Simulation summary

1. MgPd3O6 (space group Cmmm), neutral magnesium monovacancy (V_Mg), 40-site supercell, all Δμ = 0 relative to the elemental phases: SOGGA (remark: doubtful) formation energy 7.56 eV
2. MgPt3 (space group Cmmm), neutral magnesium antisite on the platinum site (Mg_Pt) (next to 4 Mg and 8 Pt), 32-atom host supercell, Pt-rich regime: r2SCAN meta-GGA formation energy 1.77 eV
3. In4NPAs2 (space group P-42m), neutral arsenic monovacancy (V_As), 32-site supercell, all Δμ = 0 relative to the elemental phases: PET-OMat-S (machine-learned potential) formation energy 1.24 eV
4. Ru2NiCu (space group P4/mmm), neutral ruthenium antisite on the copper site (Ru_Cu), 36-site supercell, all Δμ = 0 relative to the elemental phases: r²SCAN+SOC formation energy -0.21 eV
5. In2Al6P5As3 (space group P3m1), neutral phosphorus monovacancy (V_P) (site 3 of 5), 48-site supercell, all Δμ = 0 relative to the elemental phases: r2SCAN meta-GGA (remark: doubtful) formation energy 2.90 eV
6. HfTiMoPd (space group P4mm), neutral molybdenum monovacancy (V_Mo), 32-site supercell, all Δμ = 0 relative to the elemental phases: PET-OMat-S (machine-learned potential) formation energy 2.14 eV
7. BeZn3S2Se2 (space group Cmm2), neutral Zn vacancy (site 2 of 2), 32-atom cell, from the pure elements: DFT-LDA (remark: doubtful: it includes the strain energy of another functional's geometry) formation energy 3.76 eV
8. MgHgZn4Te6 (space group Cm), neutral mercury interstitial (Hg_i), 36-site supercell, all Δμ = 0 relative to the elemental phases: r2SCAN meta-GGA formation energy 1.38 eV
9. HgBiAs (space group P3m1), neutral Hg vacancy, 27-atom cell, from the pure elements: DFT (PBEsol) formation energy 0.30 eV
10. Ga2AlB5N8 (space group Pm), neutral B vacancy (site 2 of 5), 32-atom cell, from the pure elements: HSE06 hybrid DFT (remark: doubtful: it includes the strain energy of another functional's geometry) formation energy 6.87 eV
11. TaPt4 (space group C2/m), neutral nitrogen interstitial (N_i), 30-atom host supercell, Pt-rich regime: DFT (PBEsol) (remark: doubtful: it relaxed to a cell whose proportions differ from the given one's by over 8%) formation energy 0.83 eV
12. α-Cs2CdI4 (space group P2_1/m), neutral iodine monovacancy (V_I) (3-fold site), 28-site supercell, all Δμ = 0 relative to the elemental phases: r2SCAN meta-GGA formation energy 2.76 eV
13. Ba6ZrS8 (space group Fm-3m), neutral sulfur monovacancy (V_S) (6-fold site), 30-site supercell, all Δμ = 0 relative to the elemental phases: r2SCAN meta-GGA formation energy 5.34 eV
14. SrRh2Ga2 (space group I4/mmm), neutral Sr vacancy, 25-atom cell, from the pure elements: r2SCAN meta-GGA formation energy 3.79 eV
15. In4BiTe3 (space group I4/mmm), neutral tellurium antisite on the bismuth site (Te_Bi), 32-site supercell, all Δμ = 0 relative to the elemental phases: MS-PBEl (remark: doubtful: it includes the strain energy of another functional's geometry) formation energy -0.55 eV
16. Hg4ZnSe2Te3 (space group Imm2), neutral selenium interstitial (Se_i), 30-site supercell, all Δμ = 0 relative to the elemental phases: DFT (PBEsol) formation energy 0.82 eV
17. RbSbS2 (space group P-1), neutral Sb interstitial, 32-atom cell, from the pure elements: r2SCAN meta-GGA formation energy 2.19 eV
18. Y3MoC3 (space group Cmcm), neutral yttrium antisite on the molybdenum site (Y_Mo), 28-site supercell, all Δμ = 0 relative to the elemental phases: DFT (PBEsol) formation energy 2.44 eV
19. MoPt9In2 (space group P4/mmm), neutral platinum monovacancy (V_Pt) (site 2 of 4), 24-site supercell, all Δμ = 0 relative to the elemental phases: optB88-vdW (remark: doubtful: it includes the strain energy of another functional's geometry) formation energy 0.46 eV
20. RuCu3Zn4 (space group P4/mmm), neutral Ru-on-Cu antisite (site 3 of 3), 32-atom cell, from the pure elements: r2SCAN meta-GGA formation energy 0.55 eV
21. BaNbP2O8 (space group C2/m), neutral O interstitial, 36-atom cell, from the pure elements: DFT (PBEsol) formation energy -3.12 eV
22. La2AsTe (space group P4/mmm), neutral arsenic antisite on the tellurium site (As_Te), 32-site supercell, all Δμ = 0 relative to the elemental phases: r2SCAN meta-GGA formation energy -0.44 eV
23. Mg3RhPt2 (space group P-3m1), neutral platinum monovacancy (V_Pt) (site 2 of 3), 48-site supercell, all Δμ = 0 relative to the elemental phases: r2SCAN meta-GGA formation energy 1.87 eV
24. Na2LiRhCl6 (space group R3), neutral rhodium interstitial (Rh_i), 30-site supercell, all Δμ = 0 relative to the elemental phases: optB88-vdW (remark: doubtful: it includes the strain energy of another functional's geometry) formation energy 2.50 eV